DFT results

* tetragonal NiMgSi (space group P4/nmm, tetragonal): PBEsol+DMFT largest lasting magnetic moment of any d shell in the paramagnetic regime 0.049 Bohr magnetons, max. d-shell μ_inst 0.940 Bohr magnetons, m*/m_band 1.121
* Ni2Mn3O8 (space group C2/m): PBEsol+DMFT largest lasting magnetic moment of any d shell in the paramagnetic regime 2.940 Bohr magnetons, max. d-shell μ_inst 3.132 Bohr magnetons
* Mg3MnN3 (space group P-3), neutral H interstitial, 42-atom cell: PBEsol+DMFT largest lasting magnetic moment of any d shell in the paramagnetic regime 2.516 Bohr magnetons, max. d-shell μ_inst 2.888 Bohr magnetons
* tetragonal Al₃Co₂ (space group I4/mmm, tetragonal), V_Al⁰ (next to 9 Al and 5 Co), supercell size: 25 atoms: PBEsol+DMFT largest lasting magnetic moment of any d shell in the paramagnetic regime 0.276 Bohr magnetons, max. d-shell μ_inst 1.349 Bohr magnetons
* (110) tetragonal VZr₄CN₄ surface (space group I4mm, tetragonal), thickness t = 4.5 Å: PBEsol+DMFT largest lasting magnetic moment of any d shell in the paramagnetic regime 1.277 Bohr magnetons, max. d-shell μ_inst 2.137 Bohr magnetons, m*/m_band 1.740
* trigonal Mn₃LiS₄F₂ (space group P-3m1, trigonal), Cl_S (3-fold site), substitution level 1/12: PBEsol+DMFT largest lasting magnetic moment of any d shell in the paramagnetic regime 4.641 Bohr magnetons, max. d-shell μ_inst 4.679 Bohr magnetons
* hexagonal Ag₂Nb (space group P6/mmm, hexagonal): PBEsol+DMFT largest lasting magnetic moment of any d shell in the paramagnetic regime 0.147 Bohr magnetons, max. d-shell μ_inst 1.806 Bohr magnetons, m*/m_band 1.154
* (100) tetragonal NiCrSrP₂ surface (space group I-4m2, tetragonal), thickness t = 11.4 Å: PBEsol+DMFT largest lasting magnetic moment of any d shell in the paramagnetic regime 3.290 Bohr magnetons, max. d-shell μ_inst 3.541 Bohr magnetons
* monoclinic Mo₂NbSe₆ (space group Cm, monoclinic), nanosheet, 1-layer: PBEsol+DMFT largest lasting magnetic moment of any d shell in the paramagnetic regime 0.239 Bohr magnetons, max. d-shell μ_inst 1.775 Bohr magnetons, m*/m_band 1.160
* Ti2Cr2C3 (space group R-3m), (10-11) surface, 7.6 Å film: PBEsol+DMFT largest lasting magnetic moment of any d shell in the paramagnetic regime 0.791 Bohr magnetons, max. d-shell μ_inst 2.047 Bohr magnetons, m*/m_band 1.433
* HfTiVS4Te2 (space group Cm): PBEsol+DMFT largest lasting magnetic moment of any d shell in the paramagnetic regime 2.105 Bohr magnetons, max. d-shell μ_inst 2.500 Bohr magnetons
* (100) monoclinic Cu₅Co₂ surface (space group C2/m, monoclinic), thickness t = 8.2 Å: PBEsol+DMFT largest lasting magnetic moment of any d shell in the paramagnetic regime 1.459 Bohr magnetons, max. d-shell μ_inst 1.779 Bohr magnetons, m*/m_band 4.117
* (110) tetragonal ZnFe surface (space group P4/mmm, tetragonal), thickness t = 8.9 Å: PBEsol+DMFT largest lasting magnetic moment of any d shell in the paramagnetic regime 2.339 Bohr magnetons, max. d-shell μ_inst 2.562 Bohr magnetons
* tetragonal Al₂ZnNi₂ (space group P4/mbm, tetragonal): PBEsol+DMFT largest lasting magnetic moment of any d shell in the paramagnetic regime 0.021 Bohr magnetons, max. d-shell μ_inst 0.901 Bohr magnetons
* CuTi₆Te₂, (10-10) slab, approximately 12 Å thick, indexed in the unit cell of the ordered structure: PBEsol+DMFT largest lasting magnetic moment of any d shell in the paramagnetic regime 0.773 Bohr magnetons, max. d-shell μ_inst 1.803 Bohr magnetons, m*/m_band 1.504
* hexagonal Ni₂Fe₃Y (space group P6/mmm, hexagonal): PBEsol+DMFT largest lasting magnetic moment of any d shell in the paramagnetic regime 1.957 Bohr magnetons, max. d-shell μ_inst 2.435 Bohr magnetons
* (010) monoclinic AlAg₂Mn₂S₆ surface (space group C2/m, monoclinic), thickness t = 5.1 Å: PBEsol+DMFT largest lasting magnetic moment of any d shell in the paramagnetic regime 3.280 Bohr magnetons, max. d-shell μ_inst 3.514 Bohr magnetons
* (110) cubic ZnCoRuTa surface (space group F-43m, cubic), thickness t = 4.2 Å: PBEsol+DMFT largest lasting magnetic moment of any d shell in the paramagnetic regime 0.279 Bohr magnetons, max. d-shell μ_inst 1.468 Bohr magnetons, m*/m_band 1.342
* Pt2Ni (space group I41/amd): PBEsol+DMFT largest lasting magnetic moment of any d shell in the paramagnetic regime 0.404 Bohr magnetons, max. d-shell μ_inst 1.067 Bohr magnetons, m*/m_band 1.604
* cubic TiHfF₆ (space group Fm-3m, cubic): PBEsol+DMFT largest lasting magnetic moment of any d shell in the paramagnetic regime 1.969 Bohr magnetons, max. d-shell μ_inst 1.992 Bohr magnetons
* scheelite-type strontium molybdate, Ni_Mo, substitution level 1/4: PBEsol+DMFT largest lasting magnetic moment of any d shell in the paramagnetic regime 0.069 Bohr magnetons, max. d-shell μ_inst 1.299 Bohr magnetons
* HfGa2-type Al₂Ti, W_Al (next to 8 Al and 4 Ti), substitution level 1/16: PBEsol+DMFT largest lasting magnetic moment of any d shell in the paramagnetic regime 0.140 Bohr magnetons, max. d-shell μ_inst 1.652 Bohr magnetons
* wadsleyite (Mg2SiO4) (space group Imma), Mn substituting for Mg (site 1 of 3), 1 in 8: PBEsol+DMFT largest lasting magnetic moment of any d shell in the paramagnetic regime 4.831 Bohr magnetons, max. d-shell μ_inst 4.847 Bohr magnetons
* SrVCoP2 (space group I-4m2), (100) surface, 7.6 Å film: PBEsol+DMFT largest lasting magnetic moment of any d shell in the paramagnetic regime 1.537 Bohr magnetons, max. d-shell μ_inst 2.278 Bohr magnetons